Simulation summary

Task: estimate the r2SCAN+rVV10 result for trigonal K<sub>2</sub>ThP<sub>2</sub> (space group P-3m1).
Answer: electron density-of-states effective mass 3.3 m_0, N<sub>c</sub> at 300 K 1.5e+20 per cm³, spacing of the two lowest CBs 0.81 eV, effective mass of holes 1.5 m_0, density of states effective mass of holes 8.0 m_0 and effective density of states in the valence band at 300 K 5.7e+20 per cm³

Task: estimate the r2SCAN+rVV10 result for monoclinic RhSnS<sub>3</sub> (space group P2<sub>1</sub>/m).
Answer: average Bader volume of Rh 14.2 Å³, average Bader volume of Sn 17.4 Å³ and average Bader volume of S 22.4 Å³

Task: estimate the r2SCAN+SOC result for monoclinic C<sub>4</sub>HBr<sub>2</sub>NO<sub>2</sub> (space group P2<sub>1</sub>/c).
Answer: spin-splitting energy ΔE (VB) 0.00 meV, valence-band linear Rashba/Dresselhaus spin-splitting coefficient 0.00 eV Å, conduction band spin-splitting energy 0.00 meV and coefficient α of the linear-in-k spin splitting in the conduction band 0.00 eV Å

Q: What does r²SCAN give for rhombohedral ScZrN<sub>2</sub> (space group R-3m)?
A: The Zr quadrupolar coupling magnitude is 2.28 MHz, the highest NQR transition frequency for Zr is 0.685 MHz and the electric field gradient V<sub>zz</sub> at N is -0.01 ×10²¹ V/m².

Q: What does r2SCAN+rVV10 shifted to the HSE06 gap give for RbAuCl2 (space group R-3m)?
A: The static refractive index n(0) is 1.58, the high-frequency dielectric constant is 2.49, the RI at 589 nm is 1.60, the birefringence in the long-wavelength limit is 0.161, the birefringence Δn at 589 nm is 0.171 and the Abbe value is 38.

Q: What does r²SCAN give for monoclinic AgInGa<sub>4</sub> (space group C2/m)?
A: The imaginary part of the interband dielectric function at 0.5 eV is 232, the imaginary part of the interband dielectric function at 0.75 eV is 146, the imaginary part of the interband dielectric function at 1 eV is 86, the imaginary part of the interband dielectric function at 1.25 eV is 57, the imaginary part of the interband dielectric function at 1.5 eV is 41 and the imaginary part of the interband dielectric function at 2 eV is 27.

Q: What does r²SCAN give for hexagonal SrRh<sub>6</sub>Sb<sub>4</sub> (space group P-6m2)?
A: The average Bader charge of Sr is 1.37 e, the average Bader charge of Rh is -0.45 e and the average Bader charge of Sb is 0.33 e.

Q: What does r²SCAN give for tetragonal VRh<sub>6</sub>Ge (space group P4/mmm)?
A: The average Bader charge of V is 1.31 e, the average Bader charge of Rh is -0.30 e and the average Bader charge of Ge is 0.47 e.